Calculated properties

CaS₂O₆ (No. 146) | HISS | calculated band gap 8.02 eV
ZrV4Ru5 (P4/mmm) | DFT-HSE06 | calculated band gap 0.00 eV
Hf₂TaSe₆ (No. 148) | DFT (LDA) | calculated band gap 0.00 eV
Ti₃V₂N₄ (No. 12) | DFT-HSE06 | calculated band gap 0.00 eV